Simulation summary

With r2SCAN+rVV10, we obtain for Sr3Ag2Sb4 (C2/m) a CIELAB lightness L* of 68, an a* coordinate in CIELAB color space of 6, a yellowness (b*) of -5 and a C* of 8. Calculations on C16H15AgN4O3S (P-1) with r2SCAN+rVV10 yield a rigidity modulus of 4.4 GPa, a Young's modulus E of 11.8 GPa, a lateral contraction ratio ν of 0.33, a density ρ of 1.78 g/cm^3, a bulk modulus under hydrostatic loading of 10.7 GPa and a universal anisotropy factor AU of 4.6. With r2SCAN, we obtain for CeCm4O10 (I4/mmm) a plasma frequency ωp of 1.81 eV, a vF,rms of 1.90 ×10⁵ m/s, a ρ0λ product of 32.8 ×10⁻¹⁶ Ω m², a smallest intraband plasma frequency of 1.06 eV, a largest principal value of ωp of 2.09 eV and a product of resistivity and electron mean free path along the most favourable axis of 25.9 ×10⁻¹⁶ Ω m². Calculations on SrCsAsS4 (P21/m) with r2SCAN+rVV10 shifted to the HSE06 gap yield a threshold energy for direct absorption of 1 per micrometer of 3.40 eV, a calculated blueshift of the absorption onset from the bandgap of 0.23 eV, a threshold energy for direct absorption of 10 per micrometer of 4.05 eV, an α at 589 nm (direct transitions only) of 0.00 per μm and an ideal solar cell efficiency η (thickness L = 0.5 μm, direct absorption) of 1.8 %. Calculations on La2CoGeO6 (P21/c) with r2SCAN+U yield a mean Co spin magnetic moment including the spin polarization it induces of 3 μ_B. With r2SCAN, we obtain for Al3RuSc2 (P63/mmc) a ⟨q_Bader⟩(Sc) of 1.48 e, a ⟨q_Bader⟩(Ru) of -3.97 e and a ⟨q_Bader⟩(Al) of 0.34 e. With r2SCAN+SOC, we obtain for InPd3Mn2 (Cmmm) a magnetocrystalline anisotropy K of 0.31 MJ/m³ and a MAE of 0.090 meV per magnetic atom. Calculations on Sn2Sc (Cmmm) with r2SCAN yield a DOS at EF of 0.38 per eV per atom. Calculations on Tc2RbCs3O8 (C2/m) with r2SCAN (remark: Some of its fitted couplings may be false, so none of these values can be relied on) yield a mean Tc spin magnetic moment including the spin polarization it induces of 1 μ_B. With r2SCAN, we obtain for Cr8ZnAg3Se16 (R3m) a number of electrons in occupied 4p states per Se atom of 4.6 and a DOS-weighted average of E − EF over occupied Se 4p states of -2.82 eV. With r2SCAN, we obtain for Bi2(AsO5)(OH) (Cm) a ΔE(VB1–VB2) of 0.15 eV. Calculations on PuMnI6 (P-31m) with r2SCAN+U+rVV10 shifted to the HSE06 gap yield a calculated blueshift of the absorption onset from the bandgap of 0.15 eV, a threshold energy for direct absorption of 10 per micrometer of 1.43 eV, an α at 589 nm (direct transitions only) of 8.4 per μm and an ideal solar cell efficiency η (thickness L = 0.5 μm, direct absorption) of 28.4 %. With r2SCAN, we obtain for Ce2Ni3BeSi4 (P-4m2) a N_5d(EF) of Ce in states/(eV·Ce atom) of 0.31, a N_4f(EF) of Ce in states/(eV·Ce atom) of 1.30, a N_3d(EF) of Ni in states/(eV·Ni atom) of 0.27 and a N_3p(EF) of Si in states/(eV·Si atom) of 0.19. With r2SCAN, we obtain for IrNiMoV (Pmmm) a formation energy of -0.29 eV/atom. Calculations on PdNiSr6 (P-31c) with r2SCAN yield a minimum strontium–nickel bond distance d_min of 2.98 Å and a minimum strontium–palladium bond distance d_min of 3.05 Å. With r2SCAN+U, we obtain for Cs2Mn(SeO4)2·6H2O (P21/c) a second-order elastic constant C11 of 34.7 GPa, a second-order elastic constant C12 of 17.3 GPa, a second-order elastic constant C13 of 20.3 GPa, a second-order elastic constant C22 of 38.0 GPa, a second-order elastic constant C23 of 14.3 GPa and a second-order elastic constant C33 of 36.8 GPa.